First-principles data

Calculations on Zn_{In} in intermetallic Pd7In (Fm-3m, no. 225) (substitution level 1/4) with SevenNet-0 (machine-learned potential) yield an energy of substitution of 0.45 eV. With DFT (r2SCAN), we obtain for V_{Al}⁰ (site 2 of 5) in ordered LaGa0.5Al3.5 (P-4m2, no. 115) (30-atom simulation cell, with respect to the elemental phases) a defect formation enthalpy ΔHf of 0.70 eV. Calculations on intermetallic Ni4Fe4CoPd5 (Pm, no. 6) with hybrid DFT (HSE06) yield an average DOS within approximately ±0.4 eV of the Fermi level of 0.411 states/eV per atom, a near-EF spin polarization of -42.65 % and a largest on-site spin moment of 3.364 Bohr magnetons. With HISS, we obtain for intermetallic Fe4Pd3Pt2 (Imm2, no. 44) (remark: doubtful: the cells may differ in a second way, such as a distortion that only some of them made, so their differences needn't come from the stated change) a largest on-site spin moment of 3.651 Bohr magnetons. With DFT (r2SCAN), we obtain for the (001) face of intermetallic Fe2Ir (Cmcm, no. 63) (4.0 Å thin film) (remark: not the ground state) an average DOS within approximately ±0.2 eV of the Fermi level of 0.976 states/eV per atom, a near-EF spin polarization of -22.55 % and a largest on-site spin moment of 3.053 Bohr magnetons. With PBEsol+DMFT, we obtain for Mn_{i}⁰ in rosiaite-type manganese antimonate (27-atom simulation cell) a largest paramagnetic-state d-shell local moment at long times of 4.836 Bohr magnetons and a max. instantaneous d moment of 4.853 Bohr magnetons. With hybrid DFT (HSE06), we obtain for Cu substituting for Zn in Sc2ZnO4 (Fd-3m) (1 in 4) (remark: doubtful) a theoretical largest eigenvalue gap in the neighborhood of the Fermi level of 2.642 eV. Calculations on Ta_{Cu} in θ-Al2Cu (dopant: Ta, 12.5%) with hybrid DFT (HSE06) yield an average DOS within approximately ±0.4 eV of the Fermi level of 0.309 states/eV per atom.